DFT results

Q: What does AMSET without the carriers' screening of phonons (r2SCAN's bands fitted to HSE06's, with spin-orbit coupling) give for stannite-type CuZn2GaSe4?
A: The μn at 600 K from AMSET is 232 cm² V⁻¹ s⁻¹, the AMSET power factor at 600 K and optimal electron doping is 5.6 μW/(cm K²), the n-type Seebeck coefficient S (10¹⁹ cm⁻³, 600 K, AMSET) is -149 μV/K, the ZT at optimal n-type doping (T = 600 K, assumed κL) is 0.27, the AMSET electron mobility along the second-best axis at 600 K is 224 cm² V⁻¹ s⁻¹ and the Fröhlich scattering rate for electrons in the pristine material at 600 K is 50.2 per ps.

Q: What does DFT-r2SCAN give for Mn2Pt5Ga (Cmmm, #65)?
A: The net spin moment is 1.16 μB/atom.

Q: What does Boltzmann equation in r2SCAN give for Sc3InS6 (R3, #146)?
A: The r2SCAN BTE coherent share of κ_lat at 300 K is 10.04 %, the κL,max/κL,min at 300 K (r2SCAN, BTE) is 1.14, the smallest principal value of the lattice thermal conductivity tensor at 300 K from the Boltzmann transport equation with r²SCAN is 2.75 W m⁻¹ K⁻¹, the r2SCAN average phonon linewidth-to-frequency ratio at 300 K is 2.3 % and the average κL at 300 K (BTE, r2SCAN) is 2.88 W m⁻¹ K⁻¹.

Task: estimate the DFT-r2SCAN result for HfZr4C4(310) (I4/m, #87).
Answer: vacuum work function 3.39 eV